Simulation summary

## WMoC(10-10) slab (P-3m1), 7.9 Å slab
DFT (r2SCAN) results
mean distance to the closest neighbouring atom: 2.079 Å
distance between the top and bottom atomic planes of the slab: 6.438 Å
shortest interatomic distance d_min: 2.021 Å

## TaTiRu4Rh2Al4 (I4mm)
AM05 results
average DOS within approximately ±0.4 eV of the Fermi level: 0.353 states/eV per atom

## Hf5VRu4 (P4/mmm), (110) surface, 9.1 Å film
hybrid DFT (HSE06) results
remark: doubtful
work function Φ: 4.3 eV

## H4MnO2Br2 (C2/m), neutral native Mn interstitial (Mn(i)), 36-atom host supercell
DD-RSH-CAM results
remark: not the ground state
calculated largest eigenvalue gap in the neighborhood of the Fermi level: 5.827 eV
calculated HOMO-LUMO energy gap ΔE_HL: 5.827 eV
net spin magnetization integrated over the cell: 25 μ_B
highest spin magnetic moment among all atomic sites: 4.458 μ_B

## KRhSe2 (R-3m), (11-20) surface, 9.6 Å film
hybrid DFT (HSE06) results
calculated smallest valence-to-conduction band gap at the same k-point: 1.020 eV

## W5MoAl2 (P-4m2)
DFT (r2SCAN) results
compression modulus: 262 GPa

## Ca2Ni(001) slab (Cmcm), 4.0 Å slab
hybrid DFT (HSE06) results
average DOS within approximately ±0.2 eV of the Fermi level: 0.575 states/eV per atom

## Sc2ZnSnN4 (Pm), neutral Sn-on-Sc antisite (Sn(Sc)) (site 2 of 2), 32-atom host supercell, chemical potentials taken from the elemental phases
DFT (LDA) results
remark: doubtful: it includes the strain energy of another functional's geometry
defect formation energy: 4.6 eV

## Ag2In(010) slab (Pnma), 8.4 Å slab
DFT (PBEsol) results
surface energy per unit area: 0.9 J/m^2

## L12 Pt3Al, Mo dopant on an Al site (Mo(Al)), site fraction 1/8
PBEsol+DMFT results
largest local d moment surviving at long times in the paramagnet: 0.000 μ_B
largest instantaneous d-shell magnetic moment: 1.771 μ_B

## InAl2N3 (R3), neutral missing N atom (V(N)) (site 4 of 4), 24-atom host supercell
hybrid DFT (HSE06) results
remark: doubtful: the moment doesn't fit the electron count, so bands are partly filled on this k-mesh
calculated largest eigenvalue gap in the neighborhood of the Fermi level: 2.557 eV
calculated HOMO-LUMO energy gap ΔE_HL: 0.000 eV
net spin magnetization integrated over the cell: 0.750 μ_B
highest spin magnetic moment among all atomic sites: 0.066 μ_B

## Hf3InN (Cmcm)
optB88-vdW results
average DOS within approximately ±0.4 eV of the Fermi level: 0.496 states/eV per atom

## Co4Ni3Ag (P-4m2), neutral missing Co atom (V(Co)) (site 1 of 3), 32-atom host supercell
DFT (PBEsol) results
average DOS within approximately ±0.4 eV of the Fermi level: 1.168 states/eV per atom
spin polarisation in the vicinity of the Fermi level: -64.94 %
net spin magnetization integrated over the cell: 32.14 μ_B
highest spin magnetic moment among all atomic sites: 1.793 μ_B

## Sc3Zr3FeBi2 (P-62m), W dopant on a Zr site (W(Zr)), doped with 16.7% tungsten
hybrid DFT (HSE06) results
remark: doubtful: the cells may differ in a second way, such as a distortion that only some of them made, so their differences needn't come from the stated change
average DOS within approximately ±0.4 eV of the Fermi level: 0.555 states/eV per atom

## Ge9Si2C (P3m1), neutral missing Ge atom (V(Ge)) (site 7 of 9), 48-atom host supercell, chemical potentials taken from the elemental phases
DFT (r2SCAN) results
defect formation energy: 2.1 eV

## CdZn2Se3(010) slab (Cc), 6.1 Å slab
mBEEF results
calculated band gap E_g: 2.2 eV

## cubic CaSiO3 perovskite, W dopant on a Si site (W(Si)), site fraction 1/8
SCAN+rVV10 results
remark: doubtful: differences from other cells or methods may come from unequal k-meshes, smearings or other settings
highest spin magnetic moment among all atomic sites: 1.451 μ_B

## Y4ScCu5(110) slab (P4/mmm), 7.2 Å slab
DFT (PBEsol) results
surface energy per unit area: 1.3 J/m^2

## TiMo2RuN4 (P-3m1)
PET-MAD-S 1.6 (machine-learned potential) results
remark: doubtful: the cell is unstable against strain in DFT
compression modulus: 265 GPa

## RhAl3 (P42/mnm), Fe dopant on a Rh site (Fe(Rh)), site fraction 1/8
DFT (r2SCAN) results
substitutional energy: 1.7 eV

## Ti2NbZn3(110) slab (P4/mmm), 6.0 Å slab
hybrid DFT (HSE06) results
remark: doubtful: it includes the strain energy of another functional's geometry
surface energy per unit area: 2.0 J/m^2

## Ti3Pd3Ge2Si (P-62m), (10-10) surface, 22.6 Å film
HSEsol results
average DOS within approximately ±0.2 eV of the Fermi level: 0.323 states/eV per atom

## Ba3Au2Zn2P4 (P-3m1), neutral missing Ba atom (V(Ba)) (next to 6 Au and 6 P), 33-atom host supercell
DFT (r2SCAN) results
average DOS within approximately ±0.4 eV of the Fermi level: 0.119 states/eV per atom

## Mg2Ga2AlVS6Se2 (Cm)
rSCAN results
net spin moment: 0.1 μ_B/atom